DFT results

Crystal; Symmetry; Case; Functional; Remark; Result; lab value
GaBSb2; R3m; -; PBEsol; -; electronic density of states near the Fermi level (within about 0.2 eV) 0.070 states/eV per atom; -
Ta2NbRu3; P4/mmm; +0.75% shear strain between [100] and [001]; revPBE; -; electronic density of states near the Fermi level (within about 0.2 eV) 0.741 states/eV per atom; -
Ca3Pb; Pm-3m; +1% biaxial strain in the (110) plane; MS2; doubtful: the average over energy may be far from the value at the Fermi level itself, and can even change the other way; "electronic density of states near the Fermi level (within about 0.2 eV) 0.371 states/eV per atom; Fermi-surface average of v_F 1.530 10⁵ m/s"; -
face-centered cubic lithium; -; -; PBEsol; -; "electronic density of states near the Fermi level (within about 0.2 eV) 0.498 states/eV per atom; Fermi-surface average of v_F 7.954 10⁵ m/s; shear modulus (VRH average) 5.61 GPa; Young's modulus E in the Hill approximation 14.82 GPa; elastic modulus C11 16.25 GPa; elastic modulus C12 12.57 GPa"; "Li (Im-3m): shear modulus 4.24 GPa; Li (bcc, Im-3m): Young's modulus 11.7 GPa"
AlSb; P4/mmm; on the lattice of GaSb; WC; -; electronic density of states near the Fermi level (within about 0.2 eV) 0.500 states/eV per atom; -
Ni3Fe; Pmmn; -; PBEsol; -; "electronic density of states near the Fermi level (within about 0.2 eV) 0.870 states/eV per atom; spin polarization P close to the Fermi level -61.48 %; largest on-site spin moment 2.711 Bohr magnetons; relative energy vs. the R-3m polymorph -59.91 meV per atom"; Ni3Fe (Cu3Au type, Pm-3m): ordered moment 2.97 μB (for Fe, ordered, neutron diffraction)
AsTe; Fm-3m; under biaxial strain of -1% in the (111) plane; PBE; doubtful; "electronic density of states near the Fermi level (within about 0.2 eV) 0.571 states/eV per atom; Fermi-surface average of v_F 14.27 10⁵ m/s"; -
δ-tungsten mononitride; -; -; PBE; -; "electronic density of states near the Fermi level (within about 0.2 eV) 0.496 states/eV per atom; Fermi-surface average of v_F 7.323 10⁵ m/s; shear modulus (VRH average) 166.6 GPa; Young's modulus E in the Hill approximation 435.9 GPa; Hill-averaged Poisson ratio 0.308; speed of sound (longitudinal, polycrystalline) 6.121 km/s"; WN (phase not stated): Young's modulus 390 GPa (single crystal)
Al2AgCu; P-6m2; -; LDA; -; "electronic density of states near the Fermi level (within about 0.2 eV) 0.310 states/eV per atom; Fermi-surface average of v_F 8.174 10⁵ m/s"; -
MnGa2Al; Fm-3m; -; revPBE; not the ground state; "electronic density of states near the Fermi level (within about 0.2 eV) 0.549 states/eV per atom; Fermi-surface average of v_F 6.550 10⁵ m/s; spin polarization P close to the Fermi level -38.16 %; largest on-site spin moment 3.511 Bohr magnetons"; -
ScVPSb; P63mc; applied [0001]–[11-20] shear of +3.38%; PBE; doubtful; electronic density of states near the Fermi level (within about 0.2 eV) 0.337 states/eV per atom; -
GeSb2Se4; R-3m; applied [11-20]–[0001] shear of +3.38%; r2SCAN+rVV10; doubtful; electronic density of states near the Fermi level (within about 0.2 eV) 0.344 states/eV per atom; -
Ge3S2Te3Se; -; 2D slab; LDA; -; electronic density of states near the Fermi level (within about 0.2 eV) 0.472 states/eV per atom; -
molybdenum monocarbide; Cmcm; at the lattice parameters of MoB; PBEsol; -; "electronic density of states near the Fermi level (within about 0.2 eV) 0.497 states/eV per atom; Fermi-surface average of v_F 5.239 10⁵ m/s"; -
WMnO4; Cmmm; -; PBE; -; "electronic density of states near the Fermi level (within about 0.2 eV) 0.281 states/eV per atom; spin polarization P close to the Fermi level 51.24 %; largest on-site spin moment 3.528 Bohr magnetons; shear modulus (VRH average) 73.45 GPa; Young's modulus E in the Hill approximation 184.8 GPa"; WMnO4 (P2/c): ordered moment 4.42 μB (for Mn)
PtPdSn2; P-3m1; -; optB86b-vdW; -; "electronic density of states near the Fermi level (within about 0.2 eV) 0.424 states/eV per atom; Fermi-surface average of v_F 8.676 10⁵ m/s"; -
Mn3BN3; P4/mmm; at the lattice parameters of Zn3BN3; PBEsol; -; "electronic density of states near the Fermi level (within about 0.2 eV) 0.499 states/eV per atom; spin polarization P close to the Fermi level 35.86 %; largest on-site spin moment 3.600 Bohr magnetons"; -
Ag2AuSn; F-43m; -; LDA; -; "electronic density of states near the Fermi level (within about 0.2 eV) 0.232 states/eV per atom; Fermi-surface average of v_F 10.37 10⁵ m/s"; -
InGaAsBi; Pmm2; -; RPBE; doubtful; electronic density of states near the Fermi level (within about 0.2 eV) 0.076 states/eV per atom; -
Zr3VB4; Pm; at the lattice parameters of Ti3VB4; PBE; -; electronic density of states near the Fermi level (within about 0.2 eV) 0.580 states/eV per atom; -
rock-salt HgS; Fm-3m; -; PBE; -; "electronic density of states near the Fermi level (within about 0.2 eV) 0.443 states/eV per atom; Fermi-surface average of v_F 5.085 10⁵ m/s"; -
DyPtBi; F-43m; under biaxial strain of +1.2% in the (001) plane; PBEsol; -; "electronic density of states near the Fermi level (within about 0.2 eV) 2.876 states/eV per atom; Fermi-surface average of v_F 0.524 10⁵ m/s; spin polarization P close to the Fermi level -93.14 %; largest on-site spin moment 4.694 Bohr magnetons; energy relative to the unstrained structure -1.750 meV per atom; mean in-plane normal stress in the tension-positive convention 1.685 GPa"; -
IrS2; P-3m1; -; optB88-vdW; -; "electronic density of states near the Fermi level (within about 0.2 eV) 0.529 states/eV per atom; Fermi-surface average of v_F 4.244 10⁵ m/s"; -
IrCuAl6; P-6m2; 5 GPa; revTPSS; -; electronic density of states near the Fermi level (within about 0.2 eV) 0.309 states/eV per atom; -